Calculations on MnNi$_{6}$Pt (space group Fm$\bar{3}$m) with PBEsol (remark: without LO-TO splitting) yield a top zone-centre optical mode of 293 cm-1.